Computed values

When the Mg_Ga–F_i complex in wurtzite GaN in P6_3mc (Cs-symmetric defect, net charge 0) is calculated with RPBE at r2SCAN's lattice, the d(F–N) at the defect is 1.519 Å and the d(Mg–F) at the defect is 1.879 Å.